With ωB97M-V//ωB97X-D3(BJ), we obtain for gaseous AlHFCl (name: chlorofluorohydridoaluminium) an Al 3p component of the MO hosting the attached electron after geometry relaxation of the anion of 46 %, an Al 3s component of the MO hosting the attached electron after geometry relaxation of the anion of 27 %, a H 1s component of the MO hosting the attached electron after geometry relaxation of the anion of 7 %, a Cl 3p component of the MO hosting the attached electron after geometry relaxation of the anion of 7 %, a contribution from outside the free atoms' occupied shells to the extra electron's orbital in the optimised anion of 9 % and an RMS radius of the excess-electron orbital in the relaxed anion of 2.0 Å.
Calculations on gaseous AlHMe2 (name: hydridodimethylaluminium (DMAH)) with ωB97M-V//ωB97X-D3(BJ) (remark: the ion is at best metastable) yield an Al 3p component of the MO hosting the attached electron after geometry relaxation of the anion of 63 %, an Al 3s component of the MO hosting the attached electron after geometry relaxation of the anion of 13 %, a H 1s component of the MO hosting the attached electron after geometry relaxation of the anion of 7 %, a contribution from outside the free atoms' occupied shells to the extra electron's orbital in the optimised anion of 12 % and an RMS radius of the excess-electron orbital in the relaxed anion of 2.5 Å.
Calculations on gaseous AlMe2(CH2Ph) (name: (benzyl)dimethylaluminium) with ωB97M-V//ωB97X-D3(BJ) yield an Al 3p component of the MO hosting the attached electron after geometry relaxation of the anion of 58 %, an Al 3s component of the MO hosting the attached electron after geometry relaxation of the anion of 14 %, a C 2p component of the MO hosting the attached electron after geometry relaxation of the anion of 9 %, a H 1s component of the MO hosting the attached electron after geometry relaxation of the anion of 6 %, a contribution from outside the free atoms' occupied shells to the extra electron's orbital in the optimised anion of 10 % and an RMS radius of the excess-electron orbital in the relaxed anion of 2.5 Å.
With ωB97M-V//ωB97X-D3(BJ), we obtain for gaseous Al(tBu)3 (name: tris(tert-butyl)aluminium) an Al 3p component of the MO hosting the attached electron after geometry relaxation of the anion of 68 %, an Al 3s component of the MO hosting the attached electron after geometry relaxation of the anion of 12 %, a C 2p component of the MO hosting the attached electron after geometry relaxation of the anion of 8 %, a H 1s component of the MO hosting the attached electron after geometry relaxation of the anion of 4 %, a contribution from outside the free atoms' occupied shells to the extra electron's orbital in the optimised anion of 4 % and an RMS radius of the excess-electron orbital in the relaxed anion of 2.3 Å.
Calculations on gaseous AlCl2(dmp) (name: dichloro(3-dimethylaminopropyl)aluminium) with ωB97M-V//ωB97X-D3(BJ) (remark: the ion is at best metastable) yield an Al 3p component of the MO hosting the attached electron after geometry relaxation of the anion of 36 %, an Al 3s component of the MO hosting the attached electron after geometry relaxation of the anion of 28 %, a Cl 3p component of the MO hosting the attached electron after geometry relaxation of the anion of 12 %, a C 2p component of the MO hosting the attached electron after geometry relaxation of the anion of 5 %, a contribution from outside the free atoms' occupied shells to the extra electron's orbital in the optimised anion of 10 % and an RMS radius of the excess-electron orbital in the relaxed anion of 2.2 Å.
Calculations on gaseous Al(CF3) (name: (trifluoromethyl)aluminium) with ωB97M-V//ωB97X-D3(BJ) yield an Al 3p component of the MO hosting the attached electron after geometry relaxation of the anion of 95 % and an RMS radius of the excess-electron orbital in the relaxed anion of 2.6 Å.
With ωB97M-V//ωB97X-D3(BJ), we obtain for gaseous AlMe(iBu) (name: isobutyl(methyl)aluminium) an Al 3p component of the MO hosting the attached electron after geometry relaxation of the anion of 37 %, an Al 3s component of the MO hosting the attached electron after geometry relaxation of the anion of 32 %, a C 2p component of the MO hosting the attached electron after geometry relaxation of the anion of 11 %, a H 1s component of the MO hosting the attached electron after geometry relaxation of the anion of 6 %, a C 2s component of the MO hosting the attached electron after geometry relaxation of the anion of 4 % and a contribution from outside the free atoms' occupied shells to the extra electron's orbital in the optimised anion of 9 %.
With ωB97M-V//ωB97X-D3(BJ), we obtain for gaseous AlMe2(iBu) (name: isobutyldimethylaluminium) (remark: the ion is at best metastable) an Al 3p component of the MO hosting the attached electron after geometry relaxation of the anion of 59 %, an Al 3s component of the MO hosting the attached electron after geometry relaxation of the anion of 13 %, a H 1s component of the MO hosting the attached electron after geometry relaxation of the anion of 7 %, a C 2p component of the MO hosting the attached electron after geometry relaxation of the anion of 5 %, a contribution from outside the free atoms' occupied shells to the extra electron's orbital in the optimised anion of 13 % and an RMS radius of the excess-electron orbital in the relaxed anion of 2.6 Å.
With ωB97M-V//ωB97X-D3(BJ), we obtain for gaseous AlH2(OSiH3) (name: dihydrido(siloxo)aluminium) an Al 3p component of the MO hosting the attached electron after geometry relaxation of the anion of 67 %, an Al 3s component of the MO hosting the attached electron after geometry relaxation of the anion of 15 %, a H 1s component of the MO hosting the attached electron after geometry relaxation of the anion of 7 %, an O 2p component of the MO hosting the attached electron after geometry relaxation of the anion of 4 %, a contribution from outside the free atoms' occupied shells to the extra electron's orbital in the optimised anion of 6 % and an RMS radius of the excess-electron orbital in the relaxed anion of 2.2 Å.
With ωB97M-V//ωB97X-D3(BJ), we obtain for gaseous AlEt3 (name: triethylaluminium) (remark: the ion is at best metastable) an Al 3p component of the MO hosting the attached electron after geometry relaxation of the anion of 54 %, an Al 3s component of the MO hosting the attached electron after geometry relaxation of the anion of 13 %, a H 1s component of the MO hosting the attached electron after geometry relaxation of the anion of 8 %, a C 2p component of the MO hosting the attached electron after geometry relaxation of the anion of 6 %, a contribution from outside the free atoms' occupied shells to the extra electron's orbital in the optimised anion of 15 % and an RMS radius of the excess-electron orbital in the relaxed anion of 2.5 Å.
Calculations on gaseous AlMeCl2 (name: dichloro(methyl)aluminium) with ωB97M-V//ωB97X-D3(BJ) yield an Al 3p component of the MO hosting the attached electron after geometry relaxation of the anion of 37 %, an Al 3s component of the MO hosting the attached electron after geometry relaxation of the anion of 29 %, a Cl 3p component of the MO hosting the attached electron after geometry relaxation of the anion of 13 %, a C 2p component of the MO hosting the attached electron after geometry relaxation of the anion of 5 %, a contribution from outside the free atoms' occupied shells to the extra electron's orbital in the optimised anion of 11 % and an RMS radius of the excess-electron orbital in the relaxed anion of 2.1 Å.
Calculations on gaseous AlH(OtBu) (name: (tert-butoxo)hydridoaluminium) with ωB97M-V//ωB97X-D3(BJ) yield an Al 3p component of the MO hosting the attached electron after geometry relaxation of the anion of 45 %, an Al 3s component of the MO hosting the attached electron after geometry relaxation of the anion of 34 %, a H 1s component of the MO hosting the attached electron after geometry relaxation of the anion of 15 % and an RMS radius of the excess-electron orbital in the relaxed anion of 2.0 Å.
With ωB97M-V//ωB97X-D3(BJ), we obtain for gaseous AlCl(NH2)2 (name: diamidochloroaluminium) (remark: the ion is at best metastable) an Al 3p component of the MO hosting the attached electron after geometry relaxation of the anion of 32 %, an Al 3s component of the MO hosting the attached electron after geometry relaxation of the anion of 29 %, a N 2p component of the MO hosting the attached electron after geometry relaxation of the anion of 10 %, a Cl 3p component of the MO hosting the attached electron after geometry relaxation of the anion of 6 %, a H 1s component of the MO hosting the attached electron after geometry relaxation of the anion of 4 % and a contribution from outside the free atoms' occupied shells to the extra electron's orbital in the optimised anion of 16 %.
With ωB97M-V//ωB97X-D3(BJ), we obtain for gaseous AlMe2Ph (name: dimethyl(phenyl)aluminium) an Al 3p component of the MO hosting the attached electron after geometry relaxation of the anion of 53 %, an Al 3s component of the MO hosting the attached electron after geometry relaxation of the anion of 14 %, a C 2p component of the MO hosting the attached electron after geometry relaxation of the anion of 10 %, a H 1s component of the MO hosting the attached electron after geometry relaxation of the anion of 6 %, a contribution from outside the free atoms' occupied shells to the extra electron's orbital in the optimised anion of 13 % and an RMS radius of the excess-electron orbital in the relaxed anion of 2.6 Å.
Calculations on gaseous AlH(NH2) (name: amidohydridoaluminium) with ωB97M-V//ωB97X-D3(BJ) yield an Al 3p component of the MO hosting the attached electron after geometry relaxation of the anion of 46 %, an Al 3s component of the MO hosting the attached electron after geometry relaxation of the anion of 34 %, a H 1s component of the MO hosting the attached electron after geometry relaxation of the anion of 12 %, a contribution from outside the free atoms' occupied shells to the extra electron's orbital in the optimised anion of 5 % and an RMS radius of the excess-electron orbital in the relaxed anion of 2.1 Å.
With ωB97M-V//ωB97X-D3(BJ), we obtain for gaseous AlH2(SMe) (name: dihydrido(methanethiolato)aluminium) an Al 3p component of the MO hosting the attached electron after geometry relaxation of the anion of 63 %, an Al 3s component of the MO hosting the attached electron after geometry relaxation of the anion of 15 %, a S 3p component of the MO hosting the attached electron after geometry relaxation of the anion of 9 %, a H 1s component of the MO hosting the attached electron after geometry relaxation of the anion of 7 %, a contribution from outside the free atoms' occupied shells to the extra electron's orbital in the optimised anion of 6 % and an RMS radius of the excess-electron orbital in the relaxed anion of 2.2 Å.
Calculations on gaseous AlMe2(OH) (name: hydroxodimethylaluminium) with ωB97M-V//ωB97X-D3(BJ) (remark: the ion is at best metastable) yield an Al 3p component of the MO hosting the attached electron after geometry relaxation of the anion of 41 %, an Al 3s component of the MO hosting the attached electron after geometry relaxation of the anion of 17 %, a H 1s component of the MO hosting the attached electron after geometry relaxation of the anion of 7 %, an O 2p component of the MO hosting the attached electron after geometry relaxation of the anion of 4 %, a contribution from outside the free atoms' occupied shells to the extra electron's orbital in the optimised anion of 24 % and an RMS radius of the excess-electron orbital in the relaxed anion of 2.7 Å.
With ωB97M-V//ωB97X-D3(BJ), we obtain for gaseous AlMe2(NiPr2) (name: (diisopropylamido)dimethylaluminium) (remark: the ion is at best metastable) an Al 3p component of the MO hosting the attached electron after geometry relaxation of the anion of 46 %, an Al 3s component of the MO hosting the attached electron after geometry relaxation of the anion of 15 %, a H 1s component of the MO hosting the attached electron after geometry relaxation of the anion of 7 %, a N 2p component of the MO hosting the attached electron after geometry relaxation of the anion of 5 %, a C 2p component of the MO hosting the attached electron after geometry relaxation of the anion of 5 % and a C 2s component of the MO hosting the attached electron after geometry relaxation of the anion of 4 %.
Calculations on gaseous AlMe(SiH3) (name: methyl(silyl)aluminium) with ωB97M-V//ωB97X-D3(BJ) yield an Al 3p component of the MO hosting the attached electron after geometry relaxation of the anion of 38 %, an Al 3s component of the MO hosting the attached electron after geometry relaxation of the anion of 32 %, a Si 3p component of the MO hosting the attached electron after geometry relaxation of the anion of 7 %, a H 1s component of the MO hosting the attached electron after geometry relaxation of the anion of 7 %, a C 2p component of the MO hosting the attached electron after geometry relaxation of the anion of 4 % and a contribution from outside the free atoms' occupied shells to the extra electron's orbital in the optimised anion of 7 %.
Calculations on gaseous AlMe2(OMe) (name: methoxodimethylaluminium) with ωB97M-V//ωB97X-D3(BJ) (remark: the ion is at best metastable) yield an Al 3p component of the MO hosting the attached electron after geometry relaxation of the anion of 44 %, an Al 3s component of the MO hosting the attached electron after geometry relaxation of the anion of 17 %, a H 1s component of the MO hosting the attached electron after geometry relaxation of the anion of 7 %, a C 2p component of the MO hosting the attached electron after geometry relaxation of the anion of 5 %, a C 2s component of the MO hosting the attached electron after geometry relaxation of the anion of 4 % and a contribution from outside the free atoms' occupied shells to the extra electron's orbital in the optimised anion of 19 %.
With ωB97M-V//ωB97X-D3(BJ), we obtain for gaseous AlMe2(CH2SiMe3) (name: dimethyl(trimethylsilylmethyl)aluminium) (remark: the ion is at best metastable) an Al 3p component of the MO hosting the attached electron after geometry relaxation of the anion of 59 %, an Al 3s component of the MO hosting the attached electron after geometry relaxation of the anion of 13 %, a H 1s component of the MO hosting the attached electron after geometry relaxation of the anion of 7 %, a C 2p component of the MO hosting the attached electron after geometry relaxation of the anion of 4 %, a contribution from outside the free atoms' occupied shells to the extra electron's orbital in the optimised anion of 11 % and an RMS radius of the excess-electron orbital in the relaxed anion of 2.6 Å.
Calculations on gaseous Al(CH2Ph)Cl2 (name: (benzyl)dichloroaluminium) with ωB97M-V//ωB97X-D3(BJ) yield an Al 3p component of the MO hosting the attached electron after geometry relaxation of the anion of 36 %, an Al 3s component of the MO hosting the attached electron after geometry relaxation of the anion of 30 %, a Cl 3p component of the MO hosting the attached electron after geometry relaxation of the anion of 13 %, a C 2p component of the MO hosting the attached electron after geometry relaxation of the anion of 9 %, a contribution from outside the free atoms' occupied shells to the extra electron's orbital in the optimised anion of 10 % and an RMS radius of the excess-electron orbital in the relaxed anion of 2.1 Å.
Calculations on gaseous AlH2(tBu) (name: (tert-butyl)dihydridoaluminium) with ωB97M-V//ωB97X-D3(BJ) yield an Al 3p component of the MO hosting the attached electron after geometry relaxation of the anion of 76 %, an Al 3s component of the MO hosting the attached electron after geometry relaxation of the anion of 11 %, a H 1s component of the MO hosting the attached electron after geometry relaxation of the anion of 6 % and an RMS radius of the excess-electron orbital in the relaxed anion of 2.3 Å.
With ωB97M-V//ωB97X-D3(BJ), we obtain for gaseous AlCl2(OtBu) (name: (tert-butoxo)dichloroaluminium) an Al 3p component of the MO hosting the attached electron after geometry relaxation of the anion of 35 %, an Al 3s component of the MO hosting the attached electron after geometry relaxation of the anion of 35 %, a Cl 3p component of the MO hosting the attached electron after geometry relaxation of the anion of 16 %, a contribution from outside the free atoms' occupied shells to the extra electron's orbital in the optimised anion of 7 % and an RMS radius of the excess-electron orbital in the relaxed anion of 2.0 Å.